Computed values

COS (R3m), at 0.5 GPa by LDA -> lowest ω_opt(Γ) (< 0 if imaginary) 126.1 1/cm